Ga$_{4}$SiGeSe$_{2}$ (I-4) by r2SCAN+D3(BJ) -> mixing enthalpy with respect to I-42d Ga$_{2}$GeSe and I-42d Ga$_{2}$SiSe 0.201 meV atom⁻¹